transition-state theory on HSE06-D3(BJ)//r²SCAN+rVV10 predicts that the reaction OMe* + aniline → NHPh* + MeOH on α-cristobalite SiO2(101) with 4.9 OCH3 per nm² (1.63 nm² cell, gas at 10 Pa) (remark: r2SCAN+rVV10 missed its lab check on sticking probabilities) has an Arrhenius Ea of the reaction from the adsorbed state at 250 °C of 1.95 eV, a lg(k/s⁻¹) for the reaction starting from the adsorbed state, 250 °C of -8.3, a decadic logarithm of the reverse reaction rate constant, k in s⁻¹, at 250 °C of -3.3 and a log10 of the reactive uptake coefficient at 250 °C of -20.0.